With r²SCAN+rVV10, we obtain for a free-standing Hf₀.₅Zr₀.₅O₂ slab (parent phase: polar orthorhombic Pca21, orientation: (101), cation layers: 8) (polar axis: c, ordering: alternate Hf and Zr planes, cell area: 37 Å², adsorbed per face: 2 H₂O/cell, positive-to-negative face transfer: 1 H⁺/cell) (remark: not checked against measurements) a cation interlayer distance d_7,8, counted from the positive polar face of 1.770 Å.
Calculations on a free-standing HfO₂ slab (parent phase: polar orthorhombic Pca21, orientation: (011), cation layers: 8) (P ∥ c, OH⁻(ads) on the P+ face and H⁺(ads) on the P− face, 1 of each per 37 Å² cell) with r²SCAN+rVV10 (remark: not checked against measurements) yield a cation interlayer distance d_7,8, counted from the positive polar face of 1.603 Å.
Calculations on a free-standing (101) film of 8 cation layers cut from polar orthorhombic (Pca21) ZrO2 (polar axis c, with 1 × (O replaced by NH) on each face per 37 Å² cell) with r²SCAN+rVV10 (remark: not checked against measurements; it may have no barrier to the lower form; only metastable) yield a cation interlayer distance d_7,8, counted from the positive polar face of 1.636 Å.